Within r²SCAN, LiRu₇Rh₄ [P-6m2, #187] (spin-unpolarized) is found to have a volume of 13.6 Å³ per atom.
Within r²SCAN, Be₂Sn₂As₃P [C2, #5] is found to have a net magnetic moment of 0.00 μB per atom.